Simulation summary

Q: What does RPBE//rev-vdW-DF2 give for SiH* → H* + Si* on Mo(111) (remark: not checked against measurements)?
A: The surface reaction energy ΔE, each adsorbate in its own cell is -0.44 eV.

Q: What does r2SCAN+rVV10 give for the reaction AlMe3 → AlMe2* + Me* (AlMe3 = trimethylaluminium) at a full inhibitor layer of (dimethylamino)trimethylsilane (bound by SiMe3(NMe2) → SiC5H14N* + ½ H2; 1.9 per nm²) on clean Ru(0001) surface (supercell area of 1.57 nm²) (remark: not checked against measurements; other bonds change too; the inhibitors move aside, over an unknown barrier)?
A: The reaction energy before product desorption, relative to the separated reactants is -1.78 eV.